Simulation summary

Task: estimate the AM05 result for GaAl₂Sb₃ (Imm2, No. 44).
Answer: orientationally averaged effective hole mass (harmonic average) 0.115 mₑ